Al(CH<sub>3</sub>)F(ads) on Ru(0001)
functional: RPBE//rev-vdW-DF2
remark: the same calculation in rev-vdW-DF2 missed its lab check; some starts fell apart, so it may be short-lived
energy of formation from Al(s), CH<sub>4</sub>(g), HF(g) and H<sub>2</sub>(g): -1.50 eV

V_O defect in amorphous In-Ga-Zn oxide, In/Ga/Zn = 2/3/1, mean over sites, Fermi level at the conduction band minimum, against ½O2
functional: HISS
remark: a learned potential made the glass; not checked against measurements
energy of formation for charge state +2: 4.45 eV

CH<sub>2</sub>CH(ads) on TiSi<sub>2</sub>(021) (C49 structure, Si termination, a < c < b)
functional: RPBE//rev-vdW-DF2
remark: the same calculation in rev-vdW-DF2 missed its lab check
ΔE<sub>f</sub> [CH<sub>4</sub>(g)/H<sub>2</sub>(g) reference]: 2.26 eV

O at an interstitial site in amorphous InGaZnO<sub>4</sub> formed by cooling at 3 K/ps, at a site where it rests at charge 0 as a peroxide ion, with O bonded to Ga at 2.04 Å, Zn at 2.13 Å, In at 2.27 Å, and O bonded to In at 2.16 Å, In at 2.20 Å, Fermi level at the conduction band minimum, against ½O2
functional: HISS
remark: a learned potential made the glass; not checked against measurements, and a related check on crystals missed; one site in one model; includes a lasting rearrangement of the glass
energy of formation for charge state 0: 0.42 eV

BOC(CH<sub>3</sub>)(CHC(CH<sub>3</sub>)(O)) on the (111) surface of rhodium
functional: rev-vdW-DF2
remark: this method missed its lab check
formation energy ΔE<sub>f</sub> with respect to gaseous BH<sub>3</sub>, H<sub>2</sub>O, CH<sub>4</sub> and H<sub>2</sub>: 1.81 eV

F on O's site in amorphous In-Ga-Zn oxide (In:Ga:Zn = 4:2:3), at an O site originally bonded to Zn at 1.94 Å, In at 2.12 Å, In at 2.24 Å, In at 2.28 Å, Fermi level at the conduction band minimum, against ½F2 and ½O2
functional: HSE06
remark: a learned potential made the glass; not checked against measurements; one site in one model
energy of formation for charge state +1: -1.10 eV
energy of formation for charge state -1: -0.17 eV

CN(ads) on Ir(211)
functional: RPBE//rev-vdW-DF2
remark: the same calculation in rev-vdW-DF2 missed its lab check
reaction energy to form it from the gases CH<sub>4</sub>, NH<sub>3</sub> and H<sub>2</sub>: 2.32 eV

CHCHCHCHCHCC(ads) on Cu(111)
functional: rev-vdW-DF2
remark: this method missed its lab check
ΔE<sub>f</sub> [CH<sub>4</sub>(g)/H<sub>2</sub>(g) reference]: 10.14 eV

PF<sub>2</sub>/δ-Ni<sub>2</sub>Si(100) (Ni-terminated, axes b < a < c)
functional: r2SCAN+rVV10//rev-vdW-DF2
remark: the same calculation in rev-vdW-DF2 missed its lab check
reaction energy to form it from the gases HF, PH<sub>3</sub> and H<sub>2</sub>: -2.51 eV

Cl on O's site in amorphous In-Ga-Zn oxide (In:Ga:Zn = 1:2:1), at an O site originally bonded to Ga at 1.84 Å, Zn at 1.88 Å, Ga at 1.88 Å, Fermi level at the conduction band minimum, against ½Cl2 and ½O2
functional: r²SCAN
remark: a learned potential made the glass; not checked against measurements; one site in one model; may include the glass's own relaxation; in a larger cell the conduction band may take its electrons; the ion has left its site, so it's more like an interstitial near a neutral vacancy; includes a lasting rearrangement of the glass
energy of formation for charge state -1: 4.01 eV

F on O's site in amorphous In-Ga-Zn oxide (In:Ga:Zn = 4:1:1), at an O site originally bonded to In at 2.12 Å, In at 2.15 Å, In at 2.17 Å, In at 2.20 Å, Fermi level at the conduction band minimum, against ½F2 and ½O2
functional: HISS
remark: a learned potential made the glass; not checked against measurements; one site in one model
energy of formation for charge state +1: -0.45 eV

Rh(CH<sub>3</sub>C(CH<sub>2</sub>)CH<sub>3</sub>)(PF<sub>3</sub>)<sub>2</sub>* on Al–Rh-terminated RhAl(110)
functional: RPBE//rev-vdW-DF2
remark: the same calculation in rev-vdW-DF2 missed its lab check; a bond is so stretched that an adsorbate may be little more than its pieces; some starts fell apart, so it may be short-lived
formation energy relative to Rh(s), CH<sub>4</sub>(g), HF(g), PH<sub>3</sub>(g) and H<sub>2</sub>(g): 0.52 eV

(CH<sub>3</sub>)<sub>3</sub>CNH adsorbed on the (110) facet of tetragonal-phase MoSi<sub>2</sub> terminated by molybdenum and silicon
functional: RPBE//rev-vdW-DF2
remark: the same calculation in rev-vdW-DF2 missed its lab check
reaction energy to form it from the gases CH<sub>4</sub>, NH<sub>3</sub> and H<sub>2</sub>: 3.54 eV

N-doped amorphous In-Ga-O (one N_O, In:Ga = 3:1), at an O site originally bonded to Ga at 1.93 Å, Ga at 1.93 Å, In at 2.13 Å, Fermi level at the conduction band minimum, against ½N2 and ½O2
functional: r²SCAN
remark: a learned potential made the glass; not checked against measurements, and a related check on crystals missed; one site in one model
energy of formation for charge state +1: 4.41 eV
energy of formation for charge state -1: 4.04 eV

CH3NCH adsorbed on Si-terminated TaSi2(10-12)
functional: rev-vdW-DF2
remark: this method missed its lab check
reaction energy to form it from the gases CH<sub>4</sub>, NH<sub>3</sub> and H<sub>2</sub>: 1.57 eV

MoCp2(NH) adsorbed on Mo/N-terminated β-Mo2N(001)
functional: rev-vdW-DF2
remark: this method missed its lab check; the program warned about an electronic state; some starts fell apart, so it may be short-lived
energy of formation from Mo(s), CH<sub>4</sub>(g), NH<sub>3</sub>(g) and H<sub>2</sub>(g): 8.49 eV